CoNi2Ge6 (space group I4/mmm) was studied in MS2, where its theoretical band gap equals 0.00 eV. Within optB88-vdW, MoGeSi (space group Cmmm) (uniaxially strained by -2.4% along [001]) is found to have a theoretical band gap of 0.00 eV. Within DFT (LDA), a sheet of FeSe (+1% uniaxial strain along a shortest lattice vector) (remark: doubtful; without LO-TO splitting) is found to have a maximum zone-center phonon frequency (no LO-TO splitting) of 354 1/cm. Within DFT-PBE, Ru$_{3}$Mo$_{2}$ (space group R$\bar{3}$m) (biaxially strained by -2% in the (10$\bar{1}$0) plane) is found to have an out-of-plane strain ε$_{⊥}$ for the (10$\bar{1}$0) orientation of 1.850 %.